Calculated properties

Formula	Case	Functional	Remark	Result
Ru(chd)(CO)3 adsorbed on Ru(10-15)	chd: 1,3-cyclohexadiene	r²SCAN+rVV10//rev-vdW-DF2	the same calculation in rev-vdW-DF2 missed its lab check; some starts fell apart, so it may be short-lived	adsorption energy E$_{ads}$ (negative = bound) -4.74 eV; formation energy (reference phases: Ru(s), CH$_{4}$(g), H$_{2}$O(g), H$_{2}$(g)) 8.85 eV
SiMe3Cl adsorbed on bare Si(100), with buckled dimers (p(2×2))	adsorbed as the whole molecule, 0.85 per square nanometre	ωB97M-V//r²SCAN+rVV10	the same calculation in r2SCAN+rVV10 missed its lab check; at best metastable, as a reacted form is lower in r2SCAN+rVV10	adsorption energy (negative if bound) -0.82 eV
NH$_{3}$ on N(CH$_{3}$)$_{2}$-precovered Mo(110) (4.5 N(CH$_{3}$)$_{2}$/nm²)	supercell area of 1.12 nm²	optB88-vdW//rev-vdW-DF2	the same calculation in rev-vdW-DF2 missed its lab check on clean surfaces; the layer rearranges into a higher form than its reference, and a lower one may exist	adsorption energy E$_{ads}$ (negative = bound) -0.57 eV; ΔΔE_ads vs. clean surface (positive = weaker binding) 0.55 eV
dicobalt hexacarbonyl tert-butylacetylene adsorbed on α-cristobalite SiO2(101) with 2.4 OSiMe3 and 2.4 OH per nm²	adsorbed as the whole molecule, 0.61 per square nanometre	HSE06-D3//r²SCAN+rVV10	not checked against measurements; one of several forms of this termination	adsorption energy (negative if bound) -0.68 eV
MoOCl$_{4}$ on clean α-Al$_{2}$O$_{3}$(0001)	adsorbed as the whole molecule, 0.73 per square nanometre	RPA@PBEsol//r²SCAN+rVV10	not checked against measurements; partly dissociated, with a bond stretched by over 18%; a bond of the surface opens	adsorption energy (negative if bound) -2.34 eV
Co(EtCp)2 adsorbed on Co(0001)	-	RPBE//rev-vdW-DF2	the same calculation in rev-vdW-DF2 missed its lab check	adsorption energy E$_{ads}$ (negative = bound) 0.29 eV; formation energy w.r.t. Co(s) + CH$_{4}$(g) + H$_{2}$(g) 16.85 eV
SiH2 adsorbed on amorphous HfO2 with 6.7 OH per nm²	coverage 0.84 per nm², intact	r²SCAN+rVV10	not checked against measurements; one small patch, and a learned potential made the glass; at best metastable, as a reacted form is lower in r2SCAN+rVV10; a bond of the surface opens	adsorption energy (negative if bound) -0.96 eV
atomic H adsorbed on bare ZrN(100)	coverage 0.73 per nm²	RPBE	the same calculation in r2SCAN+rVV10 missed its lab check; the program warned about an electronic state	adsorption energy (negative if bound) -2.36 eV; adsorption energy using one-half the total energy of free H$_{2}$ as the zero -0.07 eV
NHNH adsorbed on Cu(111)	-	RPBE//rev-vdW-DF2	the same calculation in rev-vdW-DF2 missed its lab check	adsorption energy E$_{ads}$ (negative = bound) -0.10 eV; energy of formation from NH$_{3}$(g) and H$_{2}$(g) 3.16 eV
benzaldehyde adsorbed on amorphous Si3N4 with 4.3 NH2 and 4.3 NH per nm²	adsorbed as the whole molecule, 0.86 per square nanometre	rev-vdW-DF2//r²SCAN+rVV10	not checked against measurements; one small patch, and a learned potential made the glass; the surface is metastable, as it has a lower form; at best metastable, as a reacted form is lower in r2SCAN+rVV10	adsorption energy (negative if bound) -0.71 eV